Computed values

Task: estimate the SevenNet-l3i5 (machine-learned potential) result for GaNi<sub>2</sub>La (#194).
Answer: mean atomic volume 18.3 Å3/atom

Task: estimate the GAM result for Tl<sub>4</sub>Cs<sub>4</sub>Te<sub>4</sub>SeS (#2) ((001) in-plane biaxial strain of -2.25%).
Answer: mean atomic volume 46.5 Å3/atom

Task: estimate the N12 result for Au3InSb2 (Cmcm) (-1% uniaxial strain along [100]).
Answer: mean atomic volume 23.0 Å3/atom

Task: estimate the r²SCAN result for Nb2HfO6 (C2/c).
Answer: mean atomic volume 12.0 Å3/atom